DFT results

DFT-PBEsol run on CaNiAgGe [P4/nmm], (100) face, slab thickness = 3.9 Å finished: electronic DOS in a window of about ±0.2 eV centered on the Fermi energy = 0.890 states/eV per atom
r2SCAN+D3(BJ)-ATM run on Zr6MoRh [I4/mmm], (100) face, slab thickness = 7.0 Å finished: electronic DOS in a window of about ±0.2 eV centered on the Fermi energy = 0.842 states/eV per atom
DFT-r2SCAN run on PdNiGe2 [P21/m], (010) face, slab thickness = 3.5 Å finished: electronic DOS in a window of about ±0.2 eV centered on the Fermi energy = 0.626 states/eV per atom
HISS+SOC run on HfNiGe2 [P4/nmm] finished: electronic DOS in a window of about ±0.2 eV centered on the Fermi energy = 0.356 states/eV per atom
DFT-r2SCAN run on Pd2Ni2AgIn5 [P3m1], (11-20) surface, 6.6 Å film (remark: doubtful) finished: electronic DOS in a window of about ±0.2 eV centered on the Fermi energy = 0.546 states/eV per atom
DFT-r2SCAN run on IrPd2Sn4, film, in (10-11) orientation,, approximately 11 Å thick, indexed in the ordered unit cell, with Ga on the outermost Sn sites finished: electronic DOS in a window of about ±0.2 eV centered on the Fermi energy = 0.360 states/eV per atom
DFT-PBEsol run on AuIn [Cmcm], (001) face, slab thickness = 12.8 Å (remark: doubtful) finished: electronic DOS in a window of about ±0.2 eV centered on the Fermi energy = 0.367 states/eV per atom
HSEsol run on NbCoP [Pnma], (100) face, slab thickness = 6.1 Å finished: electronic DOS in a window of about ±0.2 eV centered on the Fermi energy = 0.323 states/eV per atom
DFT-PBEsol run on PtTe5 [Cmmm], (100) face, slab thickness = 4.1 Å (remark: doubtful) finished: electronic DOS in a window of about ±0.2 eV centered on the Fermi energy = 0.660 states/eV per atom
DFT-HSE06 run on Gd2CCl [R-3m] finished: electronic DOS in a window of about ±0.2 eV centered on the Fermi energy = 0.221 states/eV per atom, spin polarisation near the Fermi level = 2.14 %, maximum atom-resolved spin moment = 7.088 Bohr magnetons
DFT-r2SCAN run on FeCo2Ni2 [R-3m] finished: electronic DOS in a window of about ±0.2 eV centered on the Fermi energy = 0.804 states/eV per atom, spin polarisation near the Fermi level = -67.04 %, VRH shear modulus G = 92.39 GPa, Young's modulus E in the Hill approximation = 242.0 GPa, stiffness matrix element C11 = 377.3 GPa, stiffness matrix element C12 = 145.1 GPa
DFT-r2SCAN run on PdNi2Al3 [P4/mmm], (101) face, slab thickness = 11.1 Å finished: electronic DOS in a window of about ±0.2 eV centered on the Fermi energy = 0.448 states/eV per atom